Calculated properties

crystal  symmetry  theory  remark  conduction-band effective mass [m_e]
In4AlP5  I-4m2  PBEsol  -  0.08
BeAl$_2$Te$_3$Se  No. 1  r²SCAN+rVV10  -  0.36
Ga$_4$AlP$_4$Sb  No. 44  PBEsol+D3(BJ)  -  0.18
SrBe$_2$P$_2$  No. 139  r2SCAN  -  0.60
RaAuSeF  P4/nmm  HSE06  -  0.23
Mg2Al3GaO8  Cm  WC  -  0.38
SrHfP$_2$O$_8$  No. 12  PBEsol  -  1.49
BeZnS$_2$  No. 122  PBEsol  -  0.39
Si$_3$GeS$_6$Se$_2$  No. 1  optB88-vdW  -  0.85
Rb$_2$LuScS$_4$  No. 164  r²SCAN+D3(BJ)  -  0.78
SrCaOTe  P63mc  HSE06  -  0.36
RbAu$_3$Si  No. 160  rSCAN  doubtful: the gap is so narrow that the bands may be inverted  0.27
Au$_2$TiSe$_3$  No. 44  mTASK  doubtful  2.65
K2GaO2F  P-3m1  PBEsol  -  0.40
Al$_5$As$_3$Bi$_2$  No. 160  r2SCAN  doubtful: the gap is so narrow that the bands may be inverted  0.07
AgRbK2OI2  I4mm  r²SCAN+D3(BJ)  -  0.39